First-principles data

According to r²SCAN, ZnAlON (space group Pmc2₁, #26) has a heat of formation of -1.70 eV/atom.